monoclinic HfO2 (P21/c), interstitial Ag, net spin 0 μB at charge +1 and 1 μB at charge 0; DD-r2SCAN (remark: one charge is never the lowest (negative U); such values missed their lab check); vertical optical ionization energy, electron to the conduction band, initial charge state 0: 2.19 eV
beta-Si3N4 (P63/m), Y on Si's site, net spin 1 μB at charge -2 and 0 μB at charge -3, in a metastable form at charge -2; DD-r2SCAN (remark: one charge is never the lowest (negative U); such values missed their lab check); vertical optical ionization energy, electron to the conduction band, initial charge state -3: 3.31 eV; vertical luminescence energy for valence-band hole capture, initial defect charge -3: 3.64 eV
diamond cubic Si (Fd-3m), lattice vacancy adjacent to carbon at a substitutional site (VSi–CSi), net spin moment: 1 μB for charge -1, 0 μB for charge -2; HISS (remark: the spin is unsure; such values missed their lab check); vertical optical ionization energy, electron to the conduction band, initial charge state -2: 0.45 eV; vertical luminescence energy for valence-band hole capture, initial defect charge -2: 0.97 eV
zincblende Si0.5Ge0.5, fluorine in an interstitial position (F_i), alloy with ordered site occupancy, spin-only moment 0 μ_B at charge state +1, 1 μ_B at charge state 0; HISS (remark: the same atoms are lower as another defect; one charge is never the lowest (negative U); such values missed their lab check); vertical optical ionization energy, electron to the conduction band, initial charge state 0: 0.63 eV; vertical luminescence energy for valence-band hole capture, initial defect charge 0: 0.72 eV
beta-Ga2O3 (C2/m), N on O's site, on the O site with 3 Ga neighbours at a mean 1.91 Å, net spin 1 μB at charge +4 and 0 μB at charge +3; DFT-r2SCAN (remark: it has rearranged away from the named sites; the same atoms are lower as another defect; one charge is never the lowest (negative U); the spin is unsure; the host also self-traps holes; such energies were too low in their lab check); vertical valence-band-to-defect transition energy, initial charge +4: 1.77 eV
hexagonal La2O3, manganese-for-lanthanum substitution (MnLa), net spin moment: 2 μB for charge +2, 3 μB for charge +1; DFT-r2SCAN (remark: one charge is never the lowest (negative U); the host also self-traps holes; such energies were too low in their lab check); vertical valence-band-to-defect transition energy, initial charge +2: 2.63 eV
monoclinic Ga1 In1 O4 Zn1 (P2/m), oxygen vacancy adjacent to an aluminum-for-gallium substitution (VO–AlGa), ordered cation arrangement, at the O site with 2 Ga and 2 Zn nearest neighbours, mean distance 1.99 Å, net magnetization 1 μB in charge state +1 and 0 μB in charge state 0, metastable structure in charge state +1; DFT-r2SCAN (remark: one charge is never the lowest (negative U); the pair isn't bound at some charges; such energies were too low in their lab check); vertical optical ionization energy, electron to the conduction band, initial charge state 0: 1.69 eV; vertical luminescence energy for valence-band hole capture, initial defect charge 0: 0.10 eV
4H-SiC (P63mc), chromium-for-silicon substitution (CrSi), Si(k) site, total magnetization 3 μ_B (q = -1) and 4 μ_B (q = -2); DFT-r2SCAN (remark: one charge would lose its carrier to a band; such energies were too low in their lab check); vertical optical ionization energy, electron to the conduction band, initial charge state -2: 0.14 eV; vertical luminescence energy for valence-band hole capture, initial defect charge -2: 2.47 eV